First-principles data

compound & symmetry & case & theory & HSE06 migration energy for vacancy-mediated Na diffusion along the most favorable pathway [eV] \\
\hline
BBaNaO$_{3}$ & #12 & ion: Na, by: vacancy, directions: 1 & a search for hops corrected in HSE06 (with a learned potential, which alone relaxed some or all structures) & 0.67 \\